Simulation summary

r²SCAN run on Rh4IrCo3Ti4 (space group P2/c) (remark: doubtful: the cells may be in different spin or electronic states, so their differences needn't come from the stated change) finished: mixing enthalpy with respect to P2/c TiIrRh and P2/c TiCoRh = 33.97 meV per atom